Calculated properties

rev-vdW-DF2 gives the band of the bend of CH bonded to two C and Hf (mixed with the C-C stretch of CH bonded to two C and Hf; the 3rd highest in wavenumber of 6 such; 4 modes per cell) at the reacting site after the step O-H* + HfCp2Cl2 → O-Hf(C5H5)2Cl* + HCl on α-cristobalite SiO2(101) with a single-silanol density of 4.9 nm⁻² (A_cell = 1.6 nm²) (remark: such values missed their lab check in r2SCAN+rVV10; the product may have lower forms) a harmonic wavenumber (intensity-weighted mean) of 1056 cm-1.